baddeleyite-type hafnia, Ba substituting for Hf (Ba_Hf), N↑ − N↓ equivalent to 0 μB at q = 0 and 1 μB at q = -1; r2SCAN (remark: one charge is never the lowest (negative U); such energies were too low in their lab check); classical (Franck-Condon) emission energy for radiative electron capture at charge 0: 0.19 eV